Computed values

r2SCAN+rVV10 predicts that TeSeO4 [P21, no. 4] has a net spin moment of 0.0 μB/atom.
PBE0 predicts that Ta2KRb3Cs2O8 [R3, no. 146] has a formation energy of -2.3 eV atom⁻¹.
GGA-PBEsol gives Ir2Li3 [P63/mmc, no. 194] an average volume per atom of 14 Å³/atom.
r2SCAN meta-GGA predicts that TaMo2Sn [P42/mmc] has a density of 11.92 g/cm^3, an E_hull (compound itself excluded from the hull) of 104 meV/atom, a cohesive energy of 5.65 eV atom⁻¹ and a total density of states (TDOS) at EF of 0.45 per eV per atom.
r2SCAN meta-GGA gives NaCl-type thulium monosulphide a r2SCAN logarithmically averaged phonon energy ħω_log of 11.2 meV, a London magnetic penetration depth of the defect-free crystal from r2SCAN of 36 nm, a ξ0 (clean limit, r2SCAN) of 186 nm, a relative width of the superconducting gap distribution on the Fermi surface (r2SCAN functional) of 59 % and a r2SCAN-calculated λ × mean-squared phonon energy of 203 meV².
r2SCAN meta-GGA predicts that CsB3Se5 [P21/c, no. 14] has an average volume per atom of 23 Å³/atom.
r2SCAN+rVV10 gives MgCs2GeTe4 [I-42m, no. 121] a shear modulus μ of 10 GPa and a tensile modulus of 27 GPa.
HSE06 hybrid DFT gives SbNOF6 [P1, no. 1] a calculated band gap of 5.3 eV.
phonons at Γ and the response to a field (r2SCAN) predicts that CdCe2N2Se2 [P42/nmc, no. 137] has a relative permittivity εr (static, AMSET input) of 34.2 and an effective POP energy of 35 meV.
r2SCAN with the gap of G0W0@r2SCAN, with independent particles predicts that NaGeB6 [Cmce] (gap: G0W0) has a maximum principal long-wavelength index of refraction of 2.71 and a single-oscillator energy E0 of 6.9 eV.
r2SCAN+rVV10 gives Cd4SnGe2SiAs8 [P1] a bulk modulus K of 64 GPa.
HSE06 hybrid DFT gives Mo2NbY5O16 [P2/c, no. 13] a calculated direct band gap of 2.89 eV.
r2SCAN+rVV10 predicts that a (100)-oriented ScSbTe3 surface [C2/c, no. 15] has a specific surface energy of 0.3 J/m2.
HSE06 hybrid DFT predicts that CaTaNbO4 [Pma2] has a calculated direct band gap of 2.22 eV.
r2SCAN meta-GGA predicts that ZnPdO2 [P42/mmc] has a net spin moment of 0.0 μB/atom.
HSE06+D3 gives Ga3Se2S [C2/m, no. 12] a formation energy of -0.7 eV atom⁻¹.
DFT-LDA predicts that Hg3Ag [P-6m2, no. 187] has a density of 14.86 g/cm^3, an E_hull (compound itself excluded from the hull) of 32 meV/atom and a total density of states (TDOS) at EF of 0.21 per eV per atom.
r2SCAN meta-GGA gives In2Be2Si2O7 [Pc, no. 7] a net spin moment of 0.0 μB/atom.
r2SCAN meta-GGA predicts that a (01-12)-oriented Ti2ScB6 surface [R-3m, no. 166] has a specific surface energy of 3.3 J/m2.
strained cells' levels (r2SCAN, without spin-orbit coupling) gives Au3La3Sb4 [I-43d, no. 220] (temperature: 600, bands: hse06, carriers: holes, doping: 19) a valence-band deformation potential of 1.1 eV.
r2SCAN meta-GGA gives Pb4GeTe5 [R3m, no. 160] an average volume per atom of 33 Å³/atom.
GGA-PBEsol predicts that CuNiSi4 [P4/mmm, no. 123] has an average volume per atom of 14 Å³/atom.
r2SCAN meta-GGA gives cristobalite-type BAsO4 [I-4] a shear modulus μ of 47 GPa and a tensile modulus of 111 GPa.
HSE06 hybrid DFT predicts that InAgTeSe [I212121, no. 24] has a calculated band gap of 0.9 eV.
r2SCAN meta-GGA gives BeB2O4 [Cc, no. 9] a density of 3.17 g/cm^3, an E_hull (compound itself excluded from the hull) of 28 meV/atom and a cohesive energy of 6.61 eV atom⁻¹.
HSE06 hybrid DFT predicts that Bi2Mn2Sr [P-3m1, no. 164] has a calculated band gap of 0.9 eV.
r2SCAN meta-GGA predicts that a (101)-oriented Ga4Co2Mn surface [P4/mmm, no. 123] has a specific surface energy of 1.5 J/m2.
r2SCAN meta-GGA predicts that CuTiB [Cmcm, no. 63] has a net spin moment of 0.0 μB/atom.
r2SCAN+U predicts that V2Nb3O6 [R3, no. 146] has a largest atomic magnetic moment of 2.10 μ_B, a μ0M of 0.00 T and an E(lowest non-FM order) − E(FM) of -168 meV per magnetic atom.
r2SCAN meta-GGA gives Ni2MgGe [Fm-3m, no. 225] a density of 7.14 g/cm^3, an E_hull (compound itself excluded from the hull) of 115 meV/atom, a cohesive energy of 3.97 eV atom⁻¹ and a total density of states (TDOS) at EF of 0.51 per eV per atom.
r2SCAN+rVV10 predicts that Tl2SiTe2Se [P21/c] has a density of 6.86 g/cm^3, an E_hull (compound itself excluded from the hull) of 12 meV/atom and a cohesive energy of 3.22 eV atom⁻¹.
r2SCAN+rVV10 predicts that a (010)-oriented Pt3CuO4 surface [Pmna, no. 53] has a specific surface energy of 1.6 J/m2.